Computed values

diamond-cubic germanium [Fd-3m], Mn at an interstitial site (Mn_i), at the measured lattice, charge +2, spin 5/2, about Td symmetry, nucleus: Ge with 4 Ge at 2.44 to 2.45 Å, 4.71 Å from the atom with the most spin, mean of 12 alike by hybrid DFT (HSE06) (remark: the isotropic part lacks core polarization) -> isotropic ⁷³Ge hyperfine coupling a -0.63 MHz, axial ⁷³Ge hyperfine coupling b (A∥ = a + 2b) -0.07 MHz
zinc-blende SiGe [F-43m], pair made of a P substitutional on Ge and a Sb substitutional on Si (P_Ge–Sb_Si), an ordered alloy, charge +1, spin 1/2, about C3v symmetry, nucleus: Ge with 3 Si at 2.38 to 2.39 Å and 1 Sb at 2.61 Å, 4.43 Å from the atom with the most spin, mean of 3 alike by PBEsol on HSE06 geometries (remark: the isotropic part lacks core polarization) -> isotropic ⁷³Ge hyperfine coupling a -1.37 MHz, axial ⁷³Ge hyperfine coupling b (A∥ = a + 2b) -1.66 MHz
alpha-quartz germanium(IV) oxide [P3121], pair made of an Al substitutional on Ge and a Hf substitutional on Ge (Al_Ge–Hf_Ge), charge 0, spin 1/2, about C1 symmetry, nucleus: Ge with 4 O at 1.73 to 1.75 Å, 3.62 Å from the atom with the most spin by hybrid DFT (HSE06) (remark: HSE06, which gave the structure, may spread the hole too far; the isotropic part lacks core polarization) -> isotropic ⁷³Ge hyperfine coupling a 7.23 MHz, axial ⁷³Ge hyperfine coupling b (A∥ = a + 2b) -0.11 MHz